First-principles data

monoclinic Ni6Cu4AlGa (space group C2/m) by WC => mean density of states in a window of roughly ±0.4 eV centred on E_F 0.501 states/eV per atom
Y2CoAl4Ge2, (001) film, about 10 Å thick (on the ordered crystal's own axes) by r²SCAN (remark: doubtful) => mean density of states in a window of roughly ±0.2 eV centred on E_F 0.583 states/eV per atom
SrCuAs, (11-20) surface slab, ≈8-Å-thick layer, indices in the ordered crystal's lattice basis by GGA-PBEsol => ionization energy 3.34 eV
CsVS3, (100) surface slab, ~10 Å thick, indexed on the ordered crystal's axes, outermost S replaced by Se by LDA => electron affinity 4.29 eV
monoclinic Ti2MnTe6 (space group C2/m), nanosheet, 1 layer thick by HISS => largest atomic spin magnetic moment 4.132 Bohr magnetons
rhombohedral Ca3Au4Sn (space group R-3m) by LDA => mean density of states in a window of roughly ±0.4 eV centred on E_F 0.408 states/eV per atom
MgPb3Sn2Te6 (space group P-1), neutral Pb vacancy (site 2 of 2), 36-atom cell, from the pure elements by r²SCAN => E_f 1.45 eV
VNi (space group P4/nmm), Au substituting for Ni, 1 in 16 by SevenNet-l3i5 (machine-learned potential) => substitution energy 0.80 eV
trigonal VPt3Se5Te3 (space group P3m1), Bi_Pt center (site 3 of 3), on 1 of 9 sublattice sites by r2SCAN+D3(BJ) => lattice parameter a 3.828 Å, unit-cell parameter c 21.80 Å, doped-site bond distance d_avg, averaged over the 6 nearest neighbours 2.893 Å, relative change in mean atomic volume 3.571 %
tetragonal MgCoB (space group P4/nmm), Va_Co^{×} center, relative to the pure elements, supercell of 24 atoms by GGA-PBEsol => E_f 2.88 eV
triclinic cadmium pyrophosphate (space group P-1), Va_P^{×} center (site 1 of 2), 44 atoms/cell by r²SCAN (remark: doubtful) => calculated largest gap near E_F 1.527 eV
orthorhombic Ga4NAs3 (space group Amm2), Va_As^{×} center (site 2 of 2), 32 atoms/cell by r²SCAN => mean density of states in a window of roughly ±0.4 eV centred on E_F 0.092 states/eV per atom